Calculated properties

According to r2SCAN ΔSCF on r2SCAN+rVV10 geometries, a surface Ru atom (bonded to 6 Al and 4 Ru, and to Ru of the adsorbate; 0.1 Å above the adsorbate-free surface's top heavy atom; Ru-Al 2.56 to 2.66 Å, Ru-Ru 2.97 to 3.07 Å, Ru-adsorbate Ru 2.35 Å) beside intact adsorbed (benzene)(1,3-cyclohexadiene)ruthenium on bare RuAl(110) (coverage 1.00 per nm²) (remark: its lab check passed, but had no case like this; partly dissociated, with a bond stretched by over 18%; at best metastable, as a reacted form is lower) has a Ru 3d5/2 binding energy shift relative to the substrate peak of 0.42 eV, a ΔBE_initial(Ru 3d5/2) vs. substrate peak of 0.53 eV and a Ru 3d5/2 XPS shift due to final-state effects, measured from the substrate's own peak of -0.11 eV.